Computed values

| Compound | Space group | Case | Functional | Result |
|---|---|---|---|---|
| V2SrO5 | #59 | - | r2SCAN+U+rVV10 | formation energy -2.80 eV/atom |
| TaScSr2O6 | #14 | - | derived from the RPA on formation and cohesion (on r2SCAN's orbitals) | RPA-calculated energy of formation per atom of oxygen -5.84 eV |
| Sc2PbO2 | #139 | - | r2SCAN | modulus of elasticity in shear 30.3 GPa; Young's modulus 80 GPa |
| La3Ge2Si2 | #12 | (20-1) facet | r2SCAN | surface energy 1.09 J m-2 |